First-principles data

## α-quartz SiO2, S–O defect pair (S_O–O_i), charge +1, spin 1/2, about C1 symmetry, nucleus: Si with 4 O at 1.58 to 1.69 Å, 2.82 Å from the atom with the most spin
r2SCAN on HSE06 geometries results
remark: the isotropic part lacks core polarization
isotropic part of the ²⁹Si hyperfine tensor: 5.17 MHz
silicon-29 dipolar hyperfine coupling constant (A∥ − A_iso)/2: -0.92 MHz

## adsorbed I atom on Cl-precovered Rh(111), Cl precoverage 7.0 × 10¹⁴ cm⁻², surface cell area 1.01 nm²
RPBE//rev-vdW-DF2 results
remark: the same calculation in rev-vdW-DF2 missed its lab check on clean surfaces
adsorption energy E_ads (negative = bound): -1.31 eV
change in adsorption energy relative to the clean surface (positive = weaker binding): 1.33 eV

## single Ni_ad on bare, dimerized Si(100) (buckled, p(2×2))
HSE06//r2SCAN+rVV10 results
remark: the same calculation in r2SCAN+rVV10 missed its lab check on barriers; the adatom is metastable, as it's lower once it enters or rearranges the surface; it may sink or react before it hops; it lies within the top layers, so is no ordinary adatom
lowest hopping diffusion barrier: 0.464 eV

## hydroxylated α-Al2O3(1-102) surface, 4.1 terminal OH groups and 4.1 bridging OH groups per nm², ordered monolayer of the aminosilane C8H21NSi (O-H* + R-SiMe2(NMe2) → O-SiMe2R* + HNMe2, R = butyl), molecular coverage 2.05 nm⁻², 1 per periodic cell
r2SCAN+rVV10 on rev-vdW-DF2 geometries results
remark: not checked against measurements
grafting energy per molecule from the vapour onto the ungrafted surface (favourable when negative): -1.31 eV

## wurtzite GaN, Ca–P defect pair (Ca_Ga–P_N), charge 0, spin 1/2, about C3v symmetry, nucleus: Ga with 3 N at 1.91 to 1.95 Å and 1 P at 2.23 Å, 2.23 Å from the atom with the most spin, mean of 3 alike
r2SCAN on HSE06 geometries results
C_Q(⁶⁹Ga): 16.9 MHz
atomic spin population (Voronoi partitioning): 0.003 electrons

## a bilayer of GaSe-type Ga2SeTe (Se-Ga-Ga-Te from the bottom) on GaSe-type Ga2SeTe (Te-Ga-Ga-Se from the bottom) with its upper layer shifted 1/6 of the cell's long diagonal from AbbA AccA stacking, sites lettered from the bottom, anions in capitals, AbbA BaaB is at 1/3
r2SCAN+rVV10 results
remark: not checked against measurements
energy vs. the AbbA BaaB stacking: 48.94 meV per unit cell
vdW gap d_vdW (atomic plane to atomic plane): 3.666 Å

## amorphous indium gallium oxide with an atomic In:Ga ratio of 2:1, Ga atom (bonded to 5 O; 2.41 Å from the defect) at interstitial H (charge +1; as a hydroxyl; nearest metals Ga at 2.4 Å, Ga at 2.4 Å, Ga at 2.4 Å, In at 2.8 Å and In at 2.9 Å)
DFT-r2SCAN results
remark: not checked against measurements; a learned potential made the glass; without the cell's charged background, about 0.2 eV higher per unit of positive charge; with the core hole its sign may differ
Ga 1s binding energy shift without final-state effects, relative to the Ga average in the defect-free film: 0.45 eV
defect-induced initial-state shift in the Ga 1s binding energy of the same atom: 0.40 eV

## the reaction Si3H8* → SiH3SiH2SiH2* + H* on Ni/Si-terminated NiSi(111) precovered with 1.7 CH2CHCH2 per nm², 1.16 nm² cell
rev-vdW-DF2 results
remark: this method missed its lab check on clean surfaces' barriers; the saddle has no imaginary mode on a rigid slab; any barrier to entering the layer is left out; the saddle is mainly another motion than the bond's breaking
transition-state level on the energy profile, with the gas-phase reactant as zero: -0.51 eV

## c-BN, Mg–Mg defect pair (Mg_B–Mg_B), charge 0, spin 1, about C2v symmetry, nucleus: B with 4 N at 1.50 to 1.63 Å, 3.44 Å from the atom with the most spin, mean of 2 alike
PBEsol on HSE06 geometries results
remark: probably depends on the cell's size; a mean over unlike nuclei or directions
isotropic hyperfine parameter a for ¹¹B: -2.96 MHz
¹¹B anisotropic hyperfine constant b (A∥ = a + 2b): 0.34 MHz
¹¹B quadrupolar coupling constant C_Q: -0.65 MHz
atomic spin population (Voronoi partitioning): 0.002 electrons

## the second transition state in the aqueous cleavage of the W-O bond of WO2(OH)-OWO2OH (a cluster model of WO3) by F⁻, 6 further explicit waters, etchant at 1 mol/L, a path on which the metal first binds the new group; at this point: W-O breaks
ωB97M-V/SMD//B3LYP-D4 results
Wiberg bond order (WBO) of the tungsten–oxygen bond to the leaving group: 0.04
IAO net charge q(W) of the central atom: 2.13 e
charge of the departing O atom in the intrinsic atomic orbital basis: -0.74 e

## polar orthorhombic (Pca21) Hf0.5Zr0.5O2 with Ba on 3.12% of the cation sites and compensating vacancies on 1.56% of the O sites, in-plane cell vectors of the polar phase's (111) plane scaled by -2% biaxial strain, own orientation of lowest energy, one special quasi-random Zr16Hf15BaO63 cell
DFT (LDA) results
remark: not checked against measurements
relative energy with respect to the ferroelectric Pca2_1 film: 0.0 meV per formula unit

## gaseous SnO2, name: tin dioxide
G0W0@ωB97X-D3(BJ)//ωB97X-D3(BJ) results
remark: not checked against measurements
vertical ionization energy from occupied level 2 (counted from the HOMO, degenerate levels as one): 12.1 eV
vertical ionization energy from occupied level 3 (counted from the HOMO, degenerate levels as one): 12.4 eV
vertical ionization energy from occupied level 4 (counted from the HOMO, degenerate levels as one): 15.1 eV
vertical ionization energy from occupied level 5 (counted from the HOMO, degenerate levels as one): 28.1 eV

## amorphous In-Zn oxide (In:Zn = 1:1), In atom (bonded to 6 O; 3.43 Å from the defect) at interstitial H (charge +1; as a hydroxyl; nearest metals In at 2.6 Å, Zn at 2.6 Å, In at 2.6 Å, In at 2.7 Å and In at 3.2 Å)
LAK on r2SCAN geometries results
remark: such values missed their lab check, which had only other elements; a learned potential made the glass
quadrupole coupling constant C_Q of ¹¹⁵In: 137 MHz

## 1L-GaSe on polar 1L-Al2Se3 (α-In2Se3 type), 1x1 on 1x1, misfit strain in the polar layer, difference between its polarization states, P toward GaSe minus P away
HSE06 on r2SCAN+rVV10 geometries results
remark: not checked against measurements
atom-averaged electrostatic potential shift, GaSe minus polar layer: 1.919 V

## amorphous form of Ga2O3, O atom (bonded to 3 Ga; 3.48 Å from the defect) at interstitial H (charge +1; as a hydroxyl; nearest metals Ga at 2.4 Å, Ga at 2.4 Å, Ga at 2.5 Å, Ga at 2.5 Å and Ga at 2.6 Å)
DFT-r2SCAN results
remark: not checked against measurements; a learned potential made the glass; without the cell's charged background, about 0.2 eV higher per unit of positive charge; with the core hole its sign may differ
O 1s binding energy shift without final-state effects, relative to the O average in the defect-free film: 0.56 eV
defect-induced initial-state shift in the O 1s binding energy of the same atom: 0.09 eV

## bare m-HfO2(-111) surface, N atom (in C6H4N3; bonded to C and N, and to Hf of the surface) of reacted benzotriazole (split into C6H4N3 (on Hf) and H (on O)), adsorption density 0.76 nm⁻²
PBEsol ΔSCF on r2SCAN+rVV10 geometries results
remark: not checked against measurements; other products may be lower
core-level N 1s binding-energy shift (relative to N bonded to N and C in gaseous benzotriazole): -0.74 eV

## Si3N4 (amorphous, surface NH2: 4.3 nm⁻², surface NH: 4.3 nm⁻²), etch step (*N)3Si(OH) + H2O(g) + H2O(g) → (*N)2Si(OH)2 + *NH + H2O(g) (H2O breaking the Si-N back bond, with a second H2O as the proton's relay), Si site with initial bond lengths Si-O 1.65 Å and Si-N 1.73, 1.78, 1.79 Å, breaking the 1.78 Å bond, 1.16 nm² cell
rev-vdW-DF2//r2SCAN+rVV10 results
remark: not checked against measurements; a better way to the gas may need less; its edge-sharing tetrahedra may be unusually reactive; one patch of a glass that a learned potential made; one site of one small amorphous model; the surface is metastable, as it has a lower form
desorption energy of the gas-phase product: 0.50 eV

## gaseous ScCl2(OSiMe3), name: dichloro(trimethylsiloxo)scandium
ωB97X-D3(BJ) results
Sc–Cl interatomic distance (central atom to ligand): 2.302 Å
distance between the scandium and oxygen atoms: 1.831 Å
angle between two Sc–Cl bonds: 124 °
min ∠Cl-Sc-O: 118 °
largest chlorine–scandium–oxygen bond angle: 119 °

## polar orthorhombic (Pca21) Hf0.5Zr0.5O2 with Tm on 6.25% of the cation sites and compensating vacancies on 1.56% of the O sites, fully relaxed, one Hf15Zr15Tm2O63 special quasirandom structure (SQS), single-domain, x_1 along the long axis and x_3 along P, with P referenced to fluorite
r2SCAN+rVV10 results
remark: not checked against measurements
piezoelectric coefficient d33: -2.3 pm/V
piezoelectric coefficient d31: -1.6 pm/V
piezoelectric coefficient d32: -2.6 pm/V
piezoelectric coefficient d15: -2.1 pm/V
piezoelectric coefficient d24: 7.5 pm/V
clamped-film piezoelectric coefficient d33,f along c: -3.66 pm/V

## amorphous In-Ga-Zn-O (In:Ga:Zn = 3:1:1), O atom (bonded to 3 In; to 3 In and 1 Ga without the defect; 2.88 Å from the defect) at an O vacancy holding two H (charge +2; as one H on metal and a hydroxyl; the missing O was bonded to 4 In; nearest metals In at 2.1 Å, In at 2.5 Å, In at 2.6 Å, In at 3.1 Å and In at 3.7 Å)
LAK on r2SCAN geometries results
remark: such values missed their lab check; a learned potential made the glass
C_Q (e²qQ/h) of ¹⁷O: 4.51 MHz

## zincblende Si0.5Ge0.5, Ga–Ga defect pair (Ga_Si–Ga_Si), an ordered alloy, charge -1, spin 1/2, about C2v symmetry, nucleus: Ga with 4 Ge at 2.42 to 2.45 Å, part of the defect, 2.44 Å from the atom with the most spin, mean of 2 alike
r2SCAN on HSE06 geometries results
remark: the cell is far too small for this state; the isotropic part lacks core polarization; in a test radical the isotropic part was over 25% off the all-electron value
A_iso(⁶⁹Ga): -16.9 MHz
b(⁶⁹Ga) (axial hf term, A∥ = a + 2b): 16.1 MHz

## Ca-doped, O-deficient tetragonal Hf0.75Zr0.25O2 (P42/nmc) with Ca on 6.25% of cation sites and compensating vacancies on 3.12% of O sites, 0 GPa, Hf23Zr7Ca2O62 quasirandom supercell, single configuration
r2SCAN+rVV10 results
remark: not checked against measurements; the tetragonal cell is distorted, and is tetragonal only on average
shortest pseudocubic lattice parameter: 5.095 Å
middle pseudocubic lattice parameter: 5.096 Å
longest pseudocubic lattice parameter: 5.138 Å

## 0.25 ML O(fcc)/Ir(111)-(2×2), Si atom (bonded to 3 H and N) of intact adsorbed SiH3(NEt2), adsorption density 0.98 nm⁻²
r2SCAN on r2SCAN+rVV10 geometries results
remark: at best metastable, as a reacted form is lower
net Bader charge of the silicon atom in the ground state: 2.72 e
q_Bader(Si) with the core hole (hole charge included): 2.01 e
increase in the adsorbate's Bader electron population with the core hole (an overestimate of the charge transfer): 0.45

## α-Ge, As–C defect pair (As_Ge–C_Ge), net spin moment: 1 μB for charge 0, 0 μB for charge -1
r2SCAN + one-dimensional multiphonon theory with HSE06 coupling results
remark: the pair isn't bound at some charges; such values missed their lab check badly, and real capture can be far faster
direct multiphonon-emission cross section for conduction-band electron capture at 300 K, q = 0: 7.4e-15 cm²